At the r²SCAN level, the silver chromium niobium sulfide Ag2Cr3NbS8 (space group P222_1) shows a CBM effective mass of 0.97 m₀. At the r2SCAN+U level, BeVSi2O6 (space group C2/c) shows a CBM effective mass of 0.53 m₀.